DFT results

* Ga-doped Si₃Ge (P-4m2, 1.56% of Ge sites substituted, 1.9×10²⁰ cm⁻³), long-range-ordered alloy, regularly spaced neutral dopants, constrained to the pristine r2SCAN cell, no SO coupling: LAK on r²SCAN geometries (remark: the same calculation in HSE06 missed its lab check) optical effective mass along c (undoped host with as many holes in rigid bands) 0.326 m_e, optical effective mass perpendicular to c (undoped host with as many holes in rigid bands) 0.330 m_e
* Te-site-doped 2H-MoTe₂ (P63/mmc) with an atomic ratio Sb/(Te + Sb) of 1% (2.6×10²⁰ cm⁻³), bulk layered material, ordered neutral dopants, lattice constants fixed at pristine r2SCAN+rVV10 values, SOC neglected: TASK on r²SCAN+rVV10 geometries (remark: the same calculation in HSE06 missed its lab check) optical effective mass along c (undoped host with as many holes in rigid bands) 1.67 m_e, optical effective mass perpendicular to c (undoped host with as many holes in rigid bands) 0.932 m_e
* B-substituted ZnO (P63mc, Zn-site dopant fraction 1.39%, dopant density 5.9×10²⁰ cm⁻³), periodic charge-neutral doping, pristine r2SCAN lattice constants, SOC not included: TASK on r²SCAN geometries (remark: the same calculation in HSE06 missed its lab check) optical effective mass along c (undoped host with as many electrons in rigid bands) 0.386 m_e, optical effective mass perpendicular to c (undoped host with as many electrons in rigid bands) 0.404 m_e
* P-substituted ZnO (P63mc, Zn-site dopant fraction 1.39%, dopant density 5.9×10²⁰ cm⁻³), ordered doping, neutral 3m-symmetry centers, lattice parameters constrained to undoped r2SCAN values, excluding spin-orbit coupling: TASK on r²SCAN geometries (remark: the same calculation in HSE06 missed its lab check) optical effective mass along c (undoped host with as many electrons in rigid bands) 0.491 m_e, optical effective mass perpendicular to c (undoped host with as many electrons in rigid bands) 0.513 m_e
* 2H-MoS2 (P63/mmc) with Ti on 12.5% of the Mo sites (2.3×10²¹ cm⁻³), bulk layered crystal, periodic array of neutral dopants, at the undoped r2SCAN+rVV10 lattice, no spin-orbit coupling: LAK on r²SCAN+rVV10 geometries (remark: the same calculation in HSE06 missed its lab check) optical effective mass along c (undoped host with as many holes in rigid bands) 1.61 m_e, optical effective mass perpendicular to c (undoped host with as many holes in rigid bands) 0.937 m_e